Compound  Space group  Case  Theory  Remark  CBM effective mass [mₑ]  measured
tetragonal HfZrGe2O8  I-4  -  GGA-PBEsol  -  0.76  -
zinc blende GeC  F-43m  biaxially strained by +3% in the (001) plane  GFN1-xTB (tight binding)  doubtful  0.31  -
trigonal Ga2AlP2As  P3m1  -  PW91  -  0.10  -
rhombohedral Al7P3Sb4  R3m  -  PW91  -  0.16  -
tetragonal CdAlGaS4  I-4  biaxially strained by -1% in the (110) plane  GGA-PBE  -  0.25  -
rhombohedral Ca2SrP2O8  R-3m  +1.2% uniaxial strain parallel to [0001]  PBEsol+D3(BJ)  -  1.14  -
rhombohedral AgAu3O2  R-3m  biaxially strained by -1.5% in the (0001) plane  TPSS  -  0.83  -
Na3VO4  I-42m  -  r2SCAN+SOC  -  2.40  -
wurtzite LiI  -  -  PBE+D3  -  0.34  -
MgZn5O6  P-3m1  -1% uniaxial strain along [11-20]  WC  -  0.22  -
monoclinic InGa2Al3P6  Pm  -  GGA-PBEsol  -  0.34  -
10H-SiC  P3m1  -2% uniaxial strain parallel to [0001]  GGA-PBEsol  -  0.48  unstrained SiC (alpha, wurtzite, P63mc): electron mass 0.6 m_e (300 K)
brownmillerite Sr2In2O5  -  +0.8% uniaxial strain parallel to [100]  r²SCAN  -  0.32  -
PbSiCl6  P312  -  PBE+D3(BJ)  -  1.32  -
tetragonal perovskite SrTaNO2  -  +4.5% biaxial strain in (100), no Poisson relaxation  GGA-PBEsol  -  0.44  -
orthorhombic CdZn3O4  Amm2  +1% biaxial strain in (001), no Poisson relaxation  GGA-PBE  doubtful: the gap is so narrow that the bands may be inverted  0.06  -